formula, symmetry, functional, remark, mixing energy relative to NaH3Si2O6 and LiH3Si2O6 in the Fdd2 structure [meV atom⁻¹]
Na3LiH12Si8O24, P1, HSE06, doubtful: it includes the strain energy of another functional's geometry, 0.079